{"compound": "Ni2CuCo7", "space_group": "P3m1, #156", "method": "DFT-r2SCAN", "cell volume per atom [Å^3/atom]": 10.7}
{"compound": "ordered Sn1.5Ge1.5Cl8", "space_group": "P1, #1", "system": "+4.5% uniaxial strain along [100], other dimensions held", "method": "r2SCAN+rVV10", "CBM effective mass [m_e]": 1.44}